First-principles data

CoNiGeSi in Pmc21, (010) surface, 11.6 Å film / DFT-PBEsol / surface energy σ 2.2 J/m²
TaSi2C3 in P3m1, No. 156, aluminum substituting for tantalum (Al_Ta), site fraction 1/4 / DFT-PBE (remark: doubtful: the average over energy may be far from the value at the Fermi level itself, and can even change the other way) / density of states N(E) averaged over approximately EF ± 0.4 eV 0.180 states/eV per atom
In3Ga3P3SbAs2 in Cm, No. 8 / DFT-PBE (remark: doubtful: it includes the strain energy of another functional's geometry) / E_f -0.2 eV/atom
alpha-Bi2Pd, (0 1 0) surface, 8.7 Å thick layer / DFT-PBE / density of states N(E) averaged over approximately EF ± 0.2 eV 0.539 states/eV per atom